Crystal & Symmetry & System & Method & Remark & Result \\
\hline
InAsTe3 & Pnma, orthorhombic & - & HSE06 hybrid DFT & - & calculated Eg 0.58 eV \\
Ba3InCrO6 & R-3c, rhombohedral & - & r2SCAN meta-GGA & - & magnetic moment per atom 0.00 μB/atom \\
ZrNBr & R-3m & scheme: MBD-FI, parts: layers & HSE06+MBD-FI (on r²SCAN+D4's structures) & - & HSE06+MBD-FI exfoliation energy 14.5 meV Å⁻² \\
Hf4BN2 (10-17) surface & R-3m, rhombohedral & - & RPBE & on (10−17), next to Hf, at a higher saddle than the lowest, with the bond at 1.87 Å & transition-state energy ETS for dissociative adsorption of CO with the RPBE functional -1.536 eV \\
FeBe8Si7As12P4 & P1, triclinic & - & r2SCAN meta-GGA & the magnetic order is undecided & magnetic moment per atom 0.12 μB/atom \\
Zr2ZnN & P63/mmc, hexagonal & neutral N vacancy defect & r2SCAN meta-GGA & - & ΔM_tot per vacancy 0.00 μB \\
Ba3In2O5F2 & I4/mmm, tetragonal & - & r²SCAN+rVV10 & - & shear elastic modulus 39 GPa; elastic modulus (E) 104 GPa \\
MnCo7 (111) surface & Fm-3m, cubic & - & r2SCAN meta-GGA & on the MnCo3 side of (111), with the saddle 0.25 eV below the gas & activation barrier Ea for dissociative adsorption of CO2(g) calculated with the r2SCAN functional 0.00 eV \\
CeSmSi & I4/mmm, tetragonal & - & r²SCAN+rVV10 & 4f moments left out & maximum atomic magnetic moment μ_max 0.64 μB; saturation magnetization 0.17 T; modulus of the electron spin polarization P(EF) 27 %; ferromagnetic stabilization energy relative to the lowest competing magnetic order 27 meV per magnetic atom \\
Ca2NiCoN2 & Pmmm, orthorhombic & - & r2SCAN meta-GGA & - & maximum atomic magnetic moment μ_max 1.38 μB; saturation magnetization 0.00 T; ferromagnetic stabilization energy relative to the lowest competing magnetic order -142 meV per magnetic atom \\
alpha-trititanium pentaoxide (023) surface & - & - & r2SCAN meta-GGA & - & work function Φ 3.37 eV \\
WCoSi & Pnma, orthorhombic & - & HSE06 hybrid DFT & - & calculated Eg 0.00 eV \\